crystal; system; functional; remark; result
W(Ta) Σ3 (112)/[1-10] symmetric tilt grain boundary, bcc W host with Ta at the boundary; one solute per 0.74 nm² of boundary area; DFT (PBEsol); only its sign in r2SCAN was checked against measurements; Rice-Wang change in the work of separation per solute atom (negative if embrittling) (solute at its most stable site on either fracture surface) -0.17 eV
Si at the Σ19 (331) symmetric tilt boundary about the [1-10] axis in fcc Al; one solute per 0.87 nm² of boundary area; DFT (r2SCAN); only its sign was checked against measurements; "Rice-Wang change in the work of separation per solute atom (negative if embrittling) (solute at its most stable site on either fracture surface) -0.19 eV; change in the work of separation per area (solute at its most stable site on either fracture surface) -0.04 J/m²"
Ru-segregated Cu(111)/W(110) coincidence interface; interfacial solute density of one atom per 1.11 nm², 10:8 surface cells in coincidence at 5.3°, tungsten layer strained by -0.3% and -2.3%; RPBE; "the same calculation in r2SCAN missed its lab check; an idealized interface, with no sites tried inside the W; the conductor would break within itself first"; Rice-Wang change in the work of separation per solute atom (negative if embrittling) (solute on the W fracture surface) -0.11 eV
lanthanum impurity at the CSL Σ5 (310)[001] symmetric tilt boundary in fcc copper; one solute per 0.81 nm² of boundary area; DFT (r2SCAN); only its sign was checked against measurements; "Rice-Wang change in the work of separation per solute atom (negative if embrittling) (solute at its most stable site on either fracture surface) -1.03 eV; change in the work of separation per area (solute at its most stable site on either fracture surface) -0.20 J/m²"
Mn at the coincidence-site-lattice interface Rh(111)/bcc Ta(110); interfacial solute density of one atom per 0.75 nm², 6:5 surface cells in coincidence at 19.5°, tantalum layer strained by -0.4% and -2.4%; DFT (PBEsol); "the same calculation in r2SCAN missed its lab check; an idealized interface, with no sites tried inside the Ta; the conductor would break within itself first"; Rice-Wang change in the work of separation per solute atom (negative if embrittling) (solute on the Rh fracture surface) 0.02 eV
Al substituting for Si at the coincidence interface of tetragonal WSi2(110) with N-terminated TiN(111); areal solute density 1/0.71 nm⁻², commensurate 4:9 surface cells, θ = 0.2°, ε(TiN) = 1.2%, 0.4%; DFT (r2SCAN); "this method missed its lab check; an idealized interface, with no sites tried inside the TiN; may not be fully relaxed; the fracture surfaces are metastable"; "Rice-Wang change in the work of separation per solute atom (negative if embrittling) (solute on the WSi2 fracture surface) 0.39 eV; change in the work of separation per area (solute on the WSi2 fracture surface) 0.09 J/m²"
Ta_Al at the Σ5 (310)[001] STGB in L1₂ Al3Sc; one solute per 1.06 nm² of boundary area; RPBE; not checked against measurements; Rice-Wang change in the work of separation per solute atom (negative if embrittling) (solute left where the cleavage finds it) 0.98 eV
substitutional Al on the Si site at the Si-terminated CoSi2(111)/β-Si3N4(0001) coincidence interface; areal solute density 1/0.49 nm⁻², commensurate 4:1 surface cells, θ = 0°, ε(Si3N4) = -1.2%, -1.2%; DFT (r2SCAN); "this method missed its lab check; an idealized interface, with no sites tried inside the Si3N4; depends on the coverage, as the cell is narrow; the fracture surfaces are metastable; holds only for this coverage, as the guest rebuilds the face; includes a transfer of charge that parted faces wouldn't have"; "Rice-Wang change in the work of separation per solute atom (negative if embrittling) (solute on the Si3N4 fracture surface) -0.07 eV; change in the work of separation per area (solute on the Si3N4 fracture surface) -0.02 J/m²"
Ta at the coincidence interface of Cu(111) with Ta-terminated trigonal Ta2N(0001); areal solute density 1/0.72 nm⁻², commensurate 13:9 surface cells, θ = 13.9°, ε(Ta2N) = -1.2%, -1.2%; RPBE; "the same calculation in r2SCAN missed its lab check; an idealized interface, with no sites tried inside the Ta2N; the conductor would break within itself first"; Rice-Wang change in the work of separation per solute atom (negative if embrittling) (solute on the Cu fracture surface) 0.53 eV
Zn at the Σ5 (001) twist grain boundary in fcc Ir; one solute atom per 0.74 nm²; DFT (r2SCAN); only its sign was checked against measurements; "Rice-Wang change in the work of separation per solute atom (negative if embrittling) (solute at its most stable site on either fracture surface) -0.86 eV; change in the work of separation per area (solute at its most stable site on either fracture surface) -0.19 J/m²"
Ta at the coincidence interface of Rh(111) with two sheets of graphene; one solute atom per 0.81 nm², matched at 13:16 surface cells, rotated by 13.9°, graphene strained by -1.6% and -1.6%; r2SCAN+rVV10; "the same calculation in r2SCAN missed its lab check; an idealized interface, with no sites tried inside the graphene; the host has moments that may be an artifact"; "Rice-Wang change in the work of separation per solute atom (negative if embrittling) (solute on the graphene fracture surface) 9.39 eV; change in the work of separation per area (solute on the graphene fracture surface) 1.86 J/m²"
Co at the Mo(110)/TiN(001) coincidence interface; areal solute density 1/0.84 nm⁻², commensurate 12:10 surface cells, θ = 26.2°, ε(TiN) = -1.9%, -4.1%; RPBE; "the same calculation in r2SCAN missed its lab check; an idealized interface, with no sites tried inside the TiN; the fracture surfaces are metastable"; Rice-Wang change in the work of separation per solute atom (negative if embrittling) (solute on the Mo fracture surface) -0.24 eV
H at the Cu(111)/N-terminated wurtzite AlN(000-1) coincidence interface; areal solute density 1/0.72 nm⁻², commensurate 13:9 surface cells, θ = 13.9°, ε(AlN) = -2.2%, -2.2%; DFT (PBEsol); "the same calculation in r2SCAN missed its lab check; an idealized interface, with no sites tried inside the AlN; the cell's two interfaces act on each other across the thin layer; the fracture surfaces are metastable; the conductor would break within itself first; includes a transfer of charge that parted faces wouldn't have"; Rice-Wang change in the work of separation per solute atom (negative if embrittling) (solute on the AlN fracture surface) -2.20 eV
Bi segregated at the Σ5 (310)[001] symmetric tilt grain boundary in bcc Mo; one solute per 0.78 nm² of boundary area; RPBE; only its sign in r2SCAN was checked against measurements; Rice-Wang change in the work of separation per solute atom (negative if embrittling) (solute left where the cleavage finds it) -3.27 eV
Br at the coincidence-site-lattice interface Cu(111)/bcc Ta(110); interfacial solute density of one atom per 0.78 nm², 14:10 surface cells in coincidence at 10.2°, tantalum layer strained by 3.1% and -2.7%; DFT (PBEsol); "the same calculation in r2SCAN missed its lab check; an idealized interface, with no sites tried inside the Ta; the conductor would break within itself first"; Rice-Wang change in the work of separation per solute atom (negative if embrittling) (solute on the Ta fracture surface) -4.34 eV
Co substituting for Ni at the Σ9 (221)[1-10] symmetric tilt grain boundary in CsCl-type NiAl; one solute atom per 0.74 nm²; DFT (PBEsol); "not checked against measurements; the cut leaves faces that lie above the crystal's plain ones"; Rice-Wang change in the work of separation per solute atom (negative if embrittling) (solute left where the cleavage finds it) 0.44 eV